Computed values

| Formula | Space group | Case | Method | Remark | Result |
|---|---|---|---|---|---|
| PaAl8 | I4/mmm | - | r²SCAN | - | shear modulus G 35 GPa; elastic modulus (E) 93 GPa |
| LiNi2AlO6 | C2/m | - | r²SCAN+rVV10 | - | net spin moment 0.0 μB per atom |
| SrRh6As4 | P-6m2 | - | r²SCAN | - | ΔHf -0.7 eV atom⁻¹ |
| In2Nb3Tc3Te6 | P-6 | - | HSE | - | theoretical band gap 0.8 eV |
| CaZn2As2 | P-3m1 | - | r²SCANh | - | net spin moment 0.0 μB per atom |
| Ti4Al3 | P6/mmm | - | r²SCAN | - | ΔHf -0.4 eV atom⁻¹ |
| Ni5Be5P | R3m | - | r²SCAN | - | average volume per atom 9 Å³ per atom |
| Sr2MnAlO5 | Ima2 | - | a study of an altermagnet's splitting in HSE06 (with r²SCAN+U's k-mesh correction) | - | average altermagnetic splitting ⟨ΔE⟩ from HSE06 0.013 eV |
| Rb5Ni4O9 | Imm2 | - | r²SCAN | the magnetic order is undecided | maximum atomic magnetic moment μ_max 0.93 μ_B; saturation magnetization 0.16 T; E(lowest non-FM order) − E(FM) 0.0 meV per magnetic atom |
| K7Gd4Cu4Mo8O40 | P1 | - | r²SCAN | the magnetic order is undecided | saturation magnetization 0.34 T; Fermi-level spin polarization magnitude 99 % |
| Ir2B3 | P63/mmc | no spin | r²SCAN | - | shear modulus G 110 GPa; elastic modulus (E) 295 GPa |
| TlSbP2S6 | P2_1 | - | HSEsol | - | average volume per atom 24 Å³ per atom |
| Th3Sb4 | I-43d | - | r²SCAN | - | volumetric mass density 9.27 g cm⁻³; energy above the lowest-energy combination of other phases -88 meV/atom; energy of cohesion 5.11 eV atom⁻¹ |
| tetragonal NbRu | - | - | GGA-PBE | - | bulk modulus B0 236 GPa |
| WNi2Ir | Pmn21 | - | r²SCAN | - | average volume per atom 13 Å³ per atom |
| Ba2MgF6 | P-3m1 | - | r²SCAN | - | volumetric mass density 5.34 g cm⁻³; energy above the lowest-energy combination of other phases 7 meV/atom; energy of cohesion 5.30 eV atom⁻¹ |
| ReRuP | Pnma | - | r²SCAN | - | average volume per atom 13 Å³ per atom |
| KNaCl2 | I4_1/amd | - | DD-RSH-CAM | - | theoretical minimum direct energy gap less the fundamental gap with the dielectric-dependent range-separated hybrid DD-RSH-CAM 0.00 eV |
| K2PdBr3F | Amm2 | - | r²SCAN+rVV10 | - | ΔHf -1.6 eV atom⁻¹ |
| Ti3Ga2 | P4/mbm | - | r²SCAN | - | average volume per atom 16 Å³ per atom |
| KTaN2 | I-42d | - | r²SCANh | - | net spin moment 0.0 μB per atom |
| SrMnIrO6 | P-31c | - | r²SCAN | - | average volume per atom 13 Å³ per atom |
| B2 YCd | Pm-3m | - | r²SCAN | - | volumetric mass density 6.40 g cm⁻³; energy above the lowest-energy combination of other phases -63 meV/atom; energy of cohesion 2.99 eV atom⁻¹; density of states at the Fermi level 0.82 per eV per atom |
| Li2BaRh4Ge2 | P4/mmm | - | r²SCAN | - | ΔHf -0.4 eV atom⁻¹ |
| Zr4NiZn | I422 | - | r²SCAN | - | ΔHf -0.2 eV atom⁻¹ |
| Gd2Cu9Al8 | R-3m | - | r²SCAN | - | net spin moment 0.0 μB per atom |
| Hf2BF2 | R-3m | no spin | r²SCAN+rVV10 | - | volumetric mass density 9.79 g cm⁻³; energy of cohesion 6.55 eV atom⁻¹; density of states at the Fermi level 0.192 per eV per atom |
| BaCu2Te2 | I4/mmm | - | r²SCAN+rVV10 | - | net spin moment 0.0 μB per atom |
| CoSbF8 | P-1 | - | r²SCAN+U | - | volumetric mass density 4.07 g cm⁻³; energy above the lowest-energy combination of other phases 15 meV/atom |
| Ba3Au2O6 | Pmmm | - | r²SCAN+rVV10 | - | theoretical Eg^dir 2.30 eV |
| HgZn(SeCN)4 | I-4 | - | r²SCAN | - | ΔHf 0.2 eV atom⁻¹ |
| CuAl3O6 | R3 | - | GGA-PBE | - | ΔHf -2.3 eV atom⁻¹ |